DFT results

| Crystal | Space group | Case | Functional | Remark | Result | lab value |
|---|---|---|---|---|---|---|
| Si(111) with a single hydrogen atom chemisorbed on each first-layer silicon atom | - | etch step (*Si)GeH2F + H(g) → *Si• + GeH3F(g) (H• breaking the last Ge-Si back bond, from the Ge side), 1.15 nm² supercell | r²SCAN+rVV10 | - | zero-point vibrational energy (ZPVE) correction to the pre-reaction adsorption energy 0.02 eV; ZPVE term in ΔE_r (sep. reactants → sep. products) 0.18 eV | - |
| a 4-atom Pd cluster on Ru(0001), with a quarter layer of O in hcp hollows (2×2) | - | lowest form found, unreacted with the surface | r²SCAN+rVV10 | this method missed its lab check; a larger cell may hold a lower, longer shape; rests on an intact structure that is metastable against reacting with the surface; the slab's magnetism may be an artefact | energy gain per atom on clustering of isolated adatoms (positive if clustering is favourable) 0.18 eV; adatom detachment energy (one atom, final state an isolated adatom) 0.25 eV; average energy per atom needed to remove all atoms of the cluster from the surface to vacuum as free atoms 3.88 eV; binding energy relative to separate adsorbed clusters of 2 and 2 atoms (positive if bound) 0.58 eV | - |
| Al₂O₃(0001) (α phase, clean surface) | - | etch step F2(g) → F (on 1 Al) + F (on 1 O) (F2 breaking its F-F bond), 1.37 nm² supercell | HSE06-D3(BJ)//r²SCAN+rVV10 | not checked against measurements | ΔE (separated reactants → product) -2.96 eV | - |
| aqueous conversion of [FeCl(OH)(H2O)4] (octahedral, quintet) to [FeCl(OH)(H2O)3] (trigonal bipyramidal, quintet) | - | reaction balanced with liquid water | PBE0-D3(BJ)/SMD//B3LYP-D4 with no outer waters | not checked against measurements | standard Gibbs free energy change at 25 °C -14.7 kJ/mol | - |
| individual CO₂ molecule on an unsupported, one-atom-thick h-BN membrane perforated by removing one six-atom ring, with each of the 6 rim atoms bonded to one hydrogen atom | - | at the vdW adsorption minimum | r²SCAN+rVV10 | the molecule can also react with the sheet | distance between the center of mass and the sheet midplane 2.59 angstrom; in-plane separation between the molecular center of mass (COM) and the center of the defect 1.22 angstrom; acute angle between the molecule's axis and the sheet's normal 72 degrees; Bader charge of the molecule -0.02 e; minimum O(molecule)–B(membrane) separation 3.22 angstrom; minimum C(molecule)–H(membrane) separation 2.83 angstrom | - |
| polar Pca2₁ phase of Hf₀.₅Zr₀.₅O₂ with 3.12 cat.% Ca and compensating vacancies on 1.56% of O sites | - | uniform switching through the tetragonal structure, (111) film, ε_biax = -3%, one quasirandom Zr₁₆Hf₁₅CaO₆₃ cell | LDA | not checked against measurements | polarization switching barrier 32.0 meV per formula unit; relative energy of the reversed state (initial state = 0, dopants not redistributed) 26.1 meV per formula unit; c-axis spontaneous polarization, half the polarization change on switching 52.5 μC cm⁻² | - |
| WSi2 | I4/mmm | (100) surface, C11b structure, 16.1 Å slab, relaxed in the 1×1 cell, cut between atomic planes 1.61 Å apart, with W and Si outermost on both sides | r²SCAN | - | electron work function 4.58 eV | WSi2 (I4/mmm): work function = 4.7 eV (300 K) |
| monoclinic (P21/c) Hf0.5Zr0.5O2 with S on 6.25% of the anion sites | - | stress-free, one quasi-random Hf16Zr16O60S4 cell | HSE | not checked against measurements | average high-frequency dielectric constant ε_∞ 4.82 | - |
| untwisted double-layer MoSe₂ with staggered AbA BcB stacking order | - | under +2% biaxial strain, stacking listed bottom to top, anions in uppercase | LDA | not checked against measurements | perpendicular distance between facing atomic planes of neighbouring layers 2.989 angstrom; Δφ (electrostatic potential in vacuum, above minus below) -79.6 mV; ω_shear (rigid layers) 20.8 cm-1; layer-breathing mode (LBM) frequency for rigid layers 31.5 cm-1; E_VB(K) − E_(VB−1)(K) 89 meV; change in average atomic-site electrostatic potential from the bottom layer to the top layer -76.2 mV | - |
| surface reaction AlH(CH₃)Cl_ads → AlH(CH₃)_ads + Cl_ads on RhAl(110), Al/Rh termination | - | - | RPBE//rev-vdW-DF2 | this method puts whole depositions too far uphill; a bond is so stretched that an adsorbate may be little more than its pieces | Δ_rE for separately adsorbed species 0.13 eV | - |
| Si–N bond cleavage by aqueous OH⁻ in the silicon nitride cluster model Si(NH₂)₂F-NHSiH₃ | - | microsolvated by 2 extra waters, 1 mol/L etchant, associative route, not the most favorable path found | r²SCAN-D4/SMD//B3LYP-D4 | this method missed its lab check; ωB97M-V's Si-N barriers are far below those from measured etch rates | maximum Gibbs energy rise from the reactants or any minimum to a later transition state at 25 °C 46.5 kJ/mol | - |
| amorphous indium gallium zinc oxide with an atomic ratio of In:Ga:Zn = 1:1:2 | - | O atom (bonded to 2 In and 1 Zn; 3.98 Å from the defect) at interstitial H (charge -1; as H on metal; nearest metals Zn at 1.8 Å, In at 1.9 Å, Zn at 2.9 Å, Ga at 3.0 Å and Zn at 3.2 Å) | r²SCAN | such values missed their lab check; a learned potential made the glass; usually not the lowest form at this charge | C_Q (e²qQ/h) of ¹⁷O 3.99 MHz; asymmetry parameter of the nuclear quadrupole interaction 0.44 | - |
| single Co adatom on Si-substituted Cu(111) (Si in 1/4 of the top layer) | - | - | RPBE | the same calculation in r2SCAN+rVV10 missed its lab check on metal adatoms; the added element's arrangement is assumed | atomic adsorption energy with respect to the isolated atom (negative means binding) -2.697 eV | - |
| the gas-phase dissociation GaCl2(NSi2H6)⁻ → GaCl2 + NSi2H6⁻ | - | - | ωB97M-V//ωB97X-D3(BJ) | not checked against measurements | dissociation energy (T = 0 K) 2.62 eV | - |
| surface reaction CH₃CH* + O* ⟶ CH₂CH* + OH* on the Ir(211) slab | - | - | r²SCAN+rVV10//rev-vdW-DF2 | the same calculation in rev-vdW-DF2 missed its lab check | energy barrier measured from the isolated adsorbed reactants 1.72 eV | - |
| HCO adsorbate on (021)-oriented C49 TiSi₂ terminated by its Si plane (lattice constants a < c < b) | - | - | r²SCAN+rVV10//rev-vdW-DF2 | the same calculation in rev-vdW-DF2 missed its lab check | formation energy relative to CH₄(g), H₂O(g) and H₂(g) 1.45 eV | - |
| amorphous InGaZnO4 | - | Ga atom (neighbours O at 1.85, 1.85 and 1.88 Å; nearest metal Zn at 2.69 Å; 1.95 Å from the defect) with the most spin in its sphere at an O vacancy (charge +1; the missing O was bonded to 1 In, 1 Ga and 1 Zn; nearest metals Zn at 1.9 Å, Ga at 2.0 Å, In at 2.6 Å, Ga at 2.6 Å and In at 2.9 Å) | HSE06 on r²SCAN geometries | not checked against measurements; a learned potential made the glass; it may ionize in a larger cell; this method's Ga and In couplings were 30 to 70% too small in two measured radicals; the isotropic part lacks core polarization; this form is never the stable one in HSE06 | isotropic hyperfine coupling a_iso of gallium-69 2124 MHz; ⁶⁹Ga principal hyperfine coupling (smallest in magnitude) 2047 MHz; intermediate-magnitude principal value of the ⁶⁹Ga hyperfine tensor 2048 MHz; ⁶⁹Ga hyperfine principal value (largest in magnitude) 2278 MHz | - |
| clean Ta(110) single-crystal surface | - | ordered monolayer of the carboxylic acid C5H10O2 (R-COOH → RCOO* + ½ H2, R = butyl), 3.72 molecules/nm², 2 per cell | rev-vdW-DF2 | not checked against measurements; a carboxylate has bent over, and binds through its carbon too | grafting energy per molecule from the vapour onto the ungrafted surface (favourable when negative) -3.14 eV; area-normalized reaction energy with respect to the uncoated substrate and the vapor (negative values favorable) -11.7 eV/nm² | - |
| rock salt AlN with Cr on 33.3% of the cation sites | - | stress-free, one quasi-random Al32Cr16N48 cell | HSE06 on r²SCAN+rVV10 geometries | this method missed its lab check; an electronic state is unsure | theoretical band gap (counting any defect levels) 2.32 eV | - |
| Al₃Sc | Pm3̄m | free-standing (111) slab, 1.89 nm thick,, 8 monolayers, 300 K, transport along [12̄1] | PBEsol on rescaled r²SCAN geometries | not checked against measurements | ballistic-limit G/W 9.01 G₀/nm; ballistic conductance normalised to cross-sectional area 0.371 ×10¹⁵ S/m²; (G_bal/A)/(G_bal/A)_bulk 0.655; σ/σ_bulk in the constant relaxation time approximation with τ = τ_bulk 0.361 | - |
| clean beta-phase Ga₂O₃(010) substrate after CHF₃ adsorption | - | 0.73 intact molecules per nm² | r²SCAN+rVV10 | the surface is metastable, as it has a lower form | shortest F_ads–Ga_surf bond distance 2.28 angstrom; largest change in C-F bond length on adsorption 0.032 angstrom; largest change in C-H bond length on adsorption -0.003 angstrom | - |
| amorphous indium gallium zinc oxide with an atomic ratio of In:Ga:Zn = 5:1:6 | - | O atom (bonded to 1 Ga and 2 Zn; to 1 In, 1 Ga and 1 Zn without the defect; 3.59 Å from the defect) at interstitial H (charge -1; as a hydroxyl; nearest metals In at 2.6 Å, Zn at 2.6 Å, In at 2.7 Å, Zn at 2.7 Å and In at 2.8 Å) | LAK on r²SCAN geometries | such values missed their lab check; a learned potential made the glass; the structure isn't a minimum in HSE06; it may ionize in a larger cell; metals trap two of the electrons, and in HSE06 such forms are almost never as stable as charge +1 | C_Q (e²qQ/h) of ¹⁷O 3.78 MHz | - |
| P–Cs pair (neutral atoms, isolated) | - | lowest electronic state found, relative to the separated-atom limit | scalar-relativistic LDA | not checked against measurements | E_int at R = 1.2 Å 74.60 eV; E_int at R = 1.3 Å 50.28 eV; E_int at R = 1.4 Å 33.31 eV; E_int at R = 1.5 Å 21.68 eV; E_int at R = 1.6 Å 13.83 eV; E_int at R = 1.8 Å 5.111 eV | - |
| polar Pca2₁ phase of ZrO₂ with 3.12 cat.% Mg and compensating vacancies on 1.56% of O sites | - | (111) film, -3% biaxial strain, Zr₃₁MgO₆₃ SQS cell, homogeneous polarization switching with polar and spacer layers interchanged | HSE06 on r²SCAN+rVV10 geometries | - | theoretical band gap (at the transition state) 5.19 eV | - |
| beta-Si₃N₄ | - | phosphorus substitutional on nitrogen (P_N), charge -1, spin 1/2, on the N site with 3 Si at a mean 1.74 Å, about C1 symmetry, nucleus: Si with 4 N at 1.72 to 1.80 Å and 1 Si at 2.45 Å, 2.45 Å from the atom with the most spin | DD-PBE0 on HSE06 geometries | this charge is never the stable one | net unpaired spin inside the atomic Voronoi polyhedron 0.182 electrons | - |
| dissociative (e,2e) reaction of gas-phase PdF₃ leading to neutral PdF₂ and the F⁺ ion | - | - | B2GP-PLYP-D3(BJ)//ωB97X-D3(BJ) | not checked against measurements; a ground state's spin is unsure | thermodynamic threshold energy at 0 K 19.22 eV | - |
| CaSi2 | R-3m | interstitial Si | RPBE + dilute-defect thermodynamics | not checked against measurements | effective defect formation energy in the stoichiometric compound at low temperature 2.09 eV | - |
| zincite (ZnO) | - | carbon substitutional on oxygen (C_O), charge 0, spin 1, about C1 symmetry, nucleus: Zn with 3 O at 1.96 to 2.00 Å and 1 C at 2.01 Å, 2.01 Å from the atom with the most spin | HSE | the isotropic part lacks core polarization | ⁶⁷Zn principal hyperfine coupling constant (smallest in magnitude) 13.8 MHz; principal component of A(⁶⁷Zn) with the second-largest absolute value 14.9 MHz; largest-magnitude principal value of the ⁶⁷Zn hyperfine tensor 28.6 MHz | - |
| a-GaZnO (Ga:Zn = 1:5) | - | Ga atom (bonded to 5 O; 3.84 Å from the defect) at interstitial H (charge -1; as a hydroxyl; nearest metals Zn at 2.2 Å, Ga at 2.3 Å, Zn at 2.5 Å, Zn at 2.6 Å and Zn at 2.7 Å) | r²SCAN | not checked against measurements; a learned potential made the glass; metals trap two of the electrons, and in HSE06 such forms are almost never as stable as charge +1; includes a lasting rearrangement of the glass; without the cell's charged background, about 0.2 eV higher per unit of positive charge; with the core hole its sign may differ | initial-state Ga 1s binding energy relative to the average for gallium in the defect-free film -0.19 eV; ΔE_B(Ga 1s, initial state) with respect to the same site in the defect-free cell -0.07 eV | - |
| LuPd₃ | Pm3̄m | at the r2SCAN equilibrium geometry | HSE06 + Boltzmann transport with a constant mean free path | the same calculation in r2SCAN missed its lab check | ordinary Hall coefficient R_0 in the weak-field limit at 295 K (negative for electron-like carriers) 1.39 ×10⁻¹⁰ m³/C | - |
| elementary step cyclo[CH(SiI)CHCHCHCH]* → cyclo[CH(Si)CHCHCHCH]* + I* on the Ni/Si-terminated NiSi(111) surface | - | - | optB88-vdW//rev-vdW-DF2 | not checked against measurements | Δ_rE for separately adsorbed species -0.66 eV | - |
| gaseous allyl⁻ | - | singlet, anion of: allyl radical | ωB97X-D3(BJ) | - | Hirshfeld charge q(CH₂) per group -0.41 e; sum of Hirshfeld atomic charges in the CH group -0.17 e | - |